PBEsol (partly with r²SCAN force constants) + T-matrix and Boltzmann transport predicts that cobalt substituting for aluminum in sapphire (Al2O3) (charge -1, 3 unpaired electrons, no free-carrier scattering, 1e20 defects/cm³) (remark: the same calculation in r2SCAN missed its lab check on dopants that give free carriers; the defect's scattering is probably a little low; leaves out scattering by the defect's spin or reorientation) has a mean phonon-defect scattering rate τ⁻¹ at a frequency of 2 THz of 0.33 ns⁻¹, a mean phonon-defect scattering rate τ⁻¹ at a frequency of 3 THz of 2.3 ns⁻¹, a mean phonon-defect scattering rate τ⁻¹ at a frequency of 4 THz of 14 ns⁻¹, a mean phonon-defect scattering rate τ⁻¹ at a frequency of 6 THz of 140 ns⁻¹, a mean phonon-defect scattering rate τ⁻¹ at a frequency of 8 THz of 96 ns⁻¹ and a mean phonon-defect scattering rate τ⁻¹ at a frequency of 12 THz of 100 ns⁻¹.